Computed values

1. bare (100) face of TiN, HfCl4 adsorbed on a full inhibitor layer of aniline (bound by aniline → C6H6N* + ½ H2; 4.5 per nm²), 1.78 nm² periodic slab, gas held at 10 Pa: transition-state theory on rev-vdW-DF2//r2SCAN+rVV10 (remark: not checked against measurements; with estimated vibrations) log10 of the equilibrium fractional coverage by the intact molecule, ignoring reactions (250 °C) -11.1
2. pseudomorphic Nb on Ru(0001): rev-vdW-DF2 (remark: the same calculation in r2SCAN+rVV10 missed its lab check on wetting; the program warned about an electronic state) binding energy per atom of the first monolayer against free atoms (positive if bound) 7.24 eV
3. Ca3Rh8B6 [#69], r²SCAN geometry, a < b < c setting: r2SCAN + Boltzmann transport with a constant relaxation time (remark: this method missed its lab check on Hall coefficients for a constant mean free path) ordinary weak-field Hall coefficient at 295 K (negative if electron-like) (field along a) 6.45 ×10⁻¹⁰ m³/C, ordinary weak-field Hall coefficient at 295 K (negative if electron-like) (field along b) 1.27 ×10⁻¹⁰ m³/C, ordinary weak-field Hall coefficient at 295 K (negative if electron-like) (field along c) 3.56 ×10⁻¹⁰ m³/C, ordinary weak-field Hall coefficient at 295 K (negative if electron-like) (averaged over directions) 3.76 ×10⁻¹⁰ m³/C
4. InGaZnO4 in the amorphous state, Ga atom (bonded to 5 O at 1.86 to 2.00 Å), quenched sample no. 7, free of defects: DFT-r2SCAN (remark: such values missed their lab check; a learned potential made the glass) quadrupole coupling C_Q of ⁷¹Ga 14.5 MHz, field-gradient asymmetry η 0.67
5. AlAs, H interstitial defect (H(i)), 1×10²⁰ cm⁻³ of defects in the +1 charge state, neglecting phonon-carrier scattering: PBEsol (partly with r2SCAN force constants) + T-matrix and Boltzmann transport (remark: the same calculation in r2SCAN missed its lab check on dopants that give free carriers; the defect's scattering is probably a little low; rough, as an atom is too loosely held to be harmonic) lattice thermal conductivity at 200 K 25.0 W/(m K), lattice thermal conductivity at 400 K 17.4 W/(m K), lattice thermal conductivity at 600 K 12.9 W/(m K)
6. reaction Ru(EtCp)2(g) + 1/2 [AlCl3]2(g) + 13/2 H2(g) → RuAl(s) + 7 C2H4(g) + 3 HCl(g): CCSD(T) with measured sublimation enthalpies and rev-vdW-DF2's formation energy of the solid reaction enthalpy at 298 K 5.23 eV
7. electron-impact ion-pair formation from gas-phase Rh(NH3) giving NH3⁺ + Rh⁻: PBE0-D3(BJ)//ωB97X-D3(BJ) (remark: not checked against measurements; an atom's spin-orbit lowering may be too small) thermochemical threshold energy at 0 K 9.87 eV
8. L12 Mg3In [Pm-3m], averaged over orientations, single crystal with fully diffuse surfaces: PBEsol + a Boltzmann size-effect model (remark: not checked against measurements; its bulk resistivity comes from a calculation that missed its lab check) square-wire resistivity at 295 K (5 nm wide) 23.6 μΩ cm, square-wire resistivity at 295 K (10 nm wide) 14.7 μΩ cm, square-wire resistivity at 295 K (20 nm wide) 10.1 μΩ cm, square-wire resistivity at 295 K (50 nm wide) 7.45 μΩ cm